We ran r²SCAN+rVV10 with HSE06 band edges on R3̄m RbHoO₂(101̄4) deposited on I4₁/a CaZnF₄(112) (remark: 4f levels left out) and found that its valence band offset (RbHoO₂ relative to CaZnF₄) is 3.21 eV and its conduction band offset (RbHoO₂ relative to CaZnF₄) is 0.45 eV.
When I4/mmm NbPd3(112) on R-3m CuAlO2(11-20) is calculated with r²SCAN+rVV10 (remark: this method failed a lab check: work of separation), the work of separation is 1.80 J/m².
We ran a dielectric-dependent hybrid + SOC on the junction between KNbO₃ and Ba₀.₅Sr₀.₅Zr₀.₂₅Ti₀.₇₅O₃ (substrate: K₀.₅Ag₀.₅NbO₃(001)) and found that its valence band offset (KNbO₃ relative to Ba₀.₅Sr₀.₅Zr₀.₂₅Ti₀.₇₅O₃) is -0.082 eV, its theoretical energy gap of KNbO₃ is 2.931 eV and its theoretical energy gap of Ba₀.₅Sr₀.₅Zr₀.₂₅Ti₀.₇₅O₃ is 3.548 eV.
When Cd0.625Mg0.375S/MgS0.8125Se0.1875 on GaAs(110) is calculated with HSE06 + SOC, the conduction band offset (MgS₀.₈₁₂₅Se₀.₁₈₇₅ relative to Cd₀.₆₂₅Mg₀.₃₇₅S) is 0.891 eV, the valence band offset (Cd₀.₆₂₅Mg₀.₃₇₅S relative to MgS₀.₈₁₂₅Se₀.₁₈₇₅) is 0.412 eV, the theoretical energy gap of Cd₀.₆₂₅Mg₀.₃₇₅S is 2.813 eV and the theoretical energy gap of MgS₀.₈₁₂₅Se₀.₁₈₇₅ is 4.115 eV.
When Pa3̄ FeS₂(100) on top of Cmc2₁ SrBi₂Ta₂O₉(100) is calculated with r²SCAN+rVV10, the shortest distance across the interface is 2.04 angstrom and the interfacial dipole energy is -0.80 eV.
When a VS₂ contact to monolayer Bi₂Se₃ is calculated with r²SCAN+rVV10 with HSE06 band edges (remark: this method failed a lab check: a barrier's change between two contacts, against spectra), the ΦBp is 0.827 eV.
We ran r²SCAN+rVV10 with HSE06 band edges on F4̄3m AlSb(100) deposited on P6₃cm GdInO₃(101̄0) (remark: 4f levels left out) and found that its valence band offset (AlSb relative to GdInO₃) is 3.05 eV and its conduction band offset (AlSb relative to GdInO₃) is 1.06 eV.
We ran r²SCAN on a-Hf₂Y₂O₇/InP (remark: a learned potential made the glass; this method failed its lab check) and found that its dielectric layer mass density is 7.044 g/cm3 and its electronic contribution to the insulator's dielectric constant is 3.930.